Formula; Method; Remark; Result
amorphous B49Si28Zr23 oxynitride with 7% N; r2SCAN with HSE06's shift; a learned potential made the glass; "calculated Eg (Tauc) 5.17 eV; n at 633 nm 1.682"
amorphous Hf93Al7 oxide; r2SCAN with HSE06's shift; a learned potential made the glass; "calculated Eg (Tauc) 5.44 eV; n at 633 nm 2.082"
amorphous Si79Ba21 oxynitride with 64% N; r2SCAN with HSE06's shift; a learned potential made the glass; "calculated Eg (Tauc) 4.37 eV; n at 633 nm 1.871"
glassy Si0.64Zr0.25Al0.11O1.94; r2SCAN with HSE06's shift; a learned potential made the glass; "calculated Eg (Tauc) 5.90 eV; n at 633 nm 1.647"
glassy Hf0.53Ti0.19Ge0.17Zr0.11O2; r2SCAN with HSE06's shift; a learned potential made the glass; "calculated Eg (Tauc) 4.39 eV; n at 633 nm 2.119"
amorphous Zr85Hf15 oxide; r2SCAN with HSE06's shift; a learned potential made the glass; "calculated Eg (Tauc) 5.10 eV; n at 633 nm 2.180"
glassy silicon aluminum oxynitride (Al/(Si+Al) = 0.27, N/(N+O) = 0.65); r2SCAN with HSE06's shift; a learned potential made the glass; "calculated Eg (Tauc) 5.15 eV; n at 633 nm 1.874"
glassy Al0.57Mg0.35Ti0.08O1.37; r2SCAN with HSE06's shift; a learned potential made the glass; "calculated Eg (Tauc) 4.68 eV; n at 633 nm 1.723"
glassy La0.47Ti0.38Nb0.15O1.84; r2SCAN with HSE06's shift; a learned potential made the glass; "calculated Eg (Tauc) 4.52 eV; n at 633 nm 2.151"
glassy La0.6Si0.17Hf0.14Zr0.09O1.7; r2SCAN with HSE06's shift; a learned potential made the glass; "calculated Eg (Tauc) 5.52 eV; n at 633 nm 1.998"
amorphous Ta38Zr30Hf18Lu14 oxide; r2SCAN with HSE06's shift; a learned potential made the glass; "calculated Eg (Tauc) 4.84 eV; n at 633 nm 2.118"
glassy La0.62Hf0.19Mg0.13Al0.06O1.53; r2SCAN with HSE06's shift; a learned potential made the glass; "calculated Eg (Tauc) 5.24 eV; n at 633 nm 2.023"
amorphous Si85B15 oxynitride with 50% N; r2SCAN with HSE06's shift; a learned potential made the glass; "calculated Eg (Tauc) 4.78 eV; n at 633 nm 1.760"
glassy zirconium barium aluminum oxynitride (Ba/(Zr+Ba+Al) = 0.14, Al/(Zr+Ba+Al) = 0.11, N/(N+O) = 0.42); r2SCAN with HSE06's shift; a learned potential made the glass; "calculated Eg (Tauc) 3.23 eV; n at 633 nm 2.358"
glassy La0.35Al0.33Hf0.32O1.66; r2SCAN with HSE06's shift; a learned potential made the glass; "calculated Eg (Tauc) 5.77 eV; n at 633 nm 1.945"
glassy aluminum hafnium oxynitride (Hf/(Al+Hf) = 0.19, N/(N+O) = 0.11); r2SCAN with HSE06's shift; a learned potential made the glass; "calculated Eg (Tauc) 4.90 eV; n at 633 nm 1.831"
glassy yttrium silicon oxynitride (Si/(Y+Si) = 0.2, N/(N+O) = 0.12); r2SCAN with HSE06's shift; a learned potential made the glass; "calculated Eg (Tauc) 4.22 eV; n at 633 nm 1.988"
glassy Al0.43Y0.33Hf0.24O1.62; r2SCAN with HSE06's shift; a learned potential made the glass; "calculated Eg (Tauc) 5.86 eV; n at 633 nm 1.890"
glassy Ta0.36Sr0.35Hf0.29O1.83; r2SCAN with HSE06's shift; a learned potential made the glass; "calculated Eg (Tauc) 5.24 eV; n at 633 nm 1.923"
glassy Ge0.5Te0.13Se0.16S0.21; r2SCAN with HSE06's shift; "a learned potential made the glass; this method failed a lab check: Tauc gap, between like materials"; calculated Eg (Tauc) 0.664 eV
glassy aluminum boron silicon oxynitride (B/(Al+B+Si) = 0.39, Si/(Al+B+Si) = 0.16, N/(N+O) = 0.46); r2SCAN with HSE06's shift; a learned potential made the glass; "calculated Eg (Tauc) 5.04 eV; n at 633 nm 1.790"
glassy Ge0.18Si0.19As0.23Se0.4; r2SCAN with HSE06's shift; "a learned potential made the glass; this method failed a lab check: Tauc gap, between like materials"; calculated Eg (Tauc) 1.32 eV
glassy B0.62Al0.33Zr0.05O1.52; r2SCAN with HSE06's shift; a learned potential made the glass; "calculated Eg (Tauc) 5.49 eV; n at 633 nm 1.574"
glassy Al0.39Hf0.32Zr0.2La0.09O1.76; r2SCAN with HSE06's shift; a learned potential made the glass; "calculated Eg (Tauc) 5.54 eV; n at 633 nm 1.974"
glassy silicon boron oxynitride (B/(Si+B) = 0.28, N/(N+O) = 0.36); r2SCAN with HSE06's shift; a learned potential made the glass; "calculated Eg (Tauc) 5.33 eV; n at 633 nm 1.655"
glassy Sn0.6Al0.35In0.05O1.8; r2SCAN with HSE06's shift; a learned potential made the glass; "calculated Eg (Tauc) 2.77 eV; n at 633 nm 1.961"
glassy Ti0.51Nb0.32Si0.17O2.16; r2SCAN with HSE06's shift; a learned potential made the glass; "calculated Eg (Tauc) 4.18 eV; n at 633 nm 2.162"
glassy Hf0.59Nb0.2La0.11Al0.1O1.99; r2SCAN with HSE06's shift; a learned potential made the glass; "calculated Eg (Tauc) 4.51 eV; n at 633 nm 2.085"
glassy Al0.59Hf0.41O1.71; r2SCAN with HSE06's shift; a learned potential made the glass; "calculated Eg (Tauc) 5.81 eV; n at 633 nm 1.876"
glassy As0.35Sb0.31Te0.13Se0.21; r2SCAN with HSE06's shift; "a learned potential made the glass; this method failed a lab check: Tauc gap, between like materials"; calculated Eg (Tauc) 0.661 eV
amorphous Hf53Y47 oxynitride with 10% N; r2SCAN with HSE06's shift; a learned potential made the glass; "calculated Eg (Tauc) 4.31 eV; n at 633 nm 2.103"
amorphous Hf65Ta22Zr13 oxide; r2SCAN with HSE06's shift; a learned potential made the glass; "calculated Eg (Tauc) 4.99 eV; n at 633 nm 2.112"